compound	space group	functional	C11 [GPa]	C12 [GPa]	C13 [GPa]	C22 [GPa]	C23 [GPa]	C33 [GPa]
Pr2(HPO3)3·H2O	P21/c	r2SCAN	93.0	31.3	37.9	63.5	44.1	124